Calculations on the Si-terminated IrSi(011) slab with In substituted at one Si site 1.5 Å below the surface (axes b < a < c) with rev-vdW-DF2 (remark: this method missed its lab check on pure metals; metastable, as the impurity lies lower away from the site) yield a substitution energy (In taken from gaseous InH3 minus 3/2 H2, Si returned to solid Si) of 0.06 eV.
With BEEF-vdW on rescaled rev-vdW-DF2 geometries, we obtain for a single Cl-for-Mo substitution 4.6 Å deep in the Si-terminated (10-11) slab of hexagonal MoSi2 (Cl relaxes off the site) (remark: the same calculation in rev-vdW-DF2 missed its lab check on pure metals; a host atom moved far off its site) a substitution energy (Cl taken from gaseous HCl minus ½ H2, Mo returned to solid Mo) of 5.86 eV.
With rev-vdW-DF2, we obtain for substitutional C at a site 2.2 Å below the Ir(111) surface (C relaxes off the site) (remark: this method missed its lab check on pure metals) a substitution energy (C taken from gaseous CH4 minus 2 H2, Ir returned to solid Ir) of 3.60 eV and a segregation energy (from the like site 4.4 Å deep, negative if this site is favored) of -0.97 eV.
Calculations on O in place of one Si atom 0.3 Å below the Si-terminated C49-TiSi2(021) surface (axes a < c < b, O relaxes off the site) with BEEF-vdW on rescaled rev-vdW-DF2 geometries (remark: the same calculation in rev-vdW-DF2 missed its lab check on pure metals; the real surface would probably be partly covered by its own adatoms) yield a substitution energy (O taken from gaseous H2O minus H2, Si returned to solid Si) of -0.79 eV and a segregation energy (from the like site 5.1 Å deep, negative if this site is favored) of -2.99 eV.
With rev-vdW-DF2, we obtain for Si-terminated CoSi2(111) with one Co atom 0.7 Å below the surface replaced by O (O relaxes off the site) (remark: this method missed its lab check on pure metals; the thin clean slab is slightly more stable with its upper planes slid) a substitution energy (O taken from gaseous H2O minus H2, Co returned to ferromagnetic solid Co) of 1.20 eV and a segregation energy (from the like site 3.8 Å deep, negative if this site is favored) of -0.75 eV.
With BEEF-vdW on rescaled rev-vdW-DF2 geometries, we obtain for In in place of one Rh atom 4.3 Å below the Rh(111) surface (remark: the same calculation in rev-vdW-DF2 missed its lab check on pure metals) a substitution energy (In taken from gaseous InH3 minus 3/2 H2, Rh returned to solid Rh) of -2.17 eV.
Calculations on the Si-terminated TaSi2(10-12) slab with Br substituted at one Si site 4.2 Å below the surface with r²SCAN+rVV10 on rescaled rev-vdW-DF2 geometries (remark: the same calculation in rev-vdW-DF2 missed its lab check on pure metals) yield a substitution energy (Br taken from gaseous HBr minus ½ H2, Si returned to solid Si) of 3.65 eV.
Calculations on substitutional S at the Si site 0.3 Å below the Ni/Si-terminated NiSi(111) surface (axes b < a < c) with r²SCAN+rVV10 on rescaled rev-vdW-DF2 geometries (remark: the same calculation in rev-vdW-DF2 missed its lab check on pure metals) yield a substitution energy (S taken from gaseous H2S minus H2, Si returned to solid Si) of -0.49 eV and a segregation energy (from the like site 4.9 Å deep, negative if this site is favored) of -1.50 eV.